Simulation summary

4H-carborundum, (0001) in-plane biaxial strain of +1.5%, no out-of-plane cell relaxation by LDA → energy relative to the unstrained cell 7.866 meV/atom, mean in-plane stress, positive in tension 8.926 GPa
Li3NbS4 (P-43m, cubic), biaxially strained by +2.25% in the (001) plane by PET-OMat-S (machine-learned potential) → lowest optical phonon at the zone centre (negative if imaginary) 89.52 cm⁻¹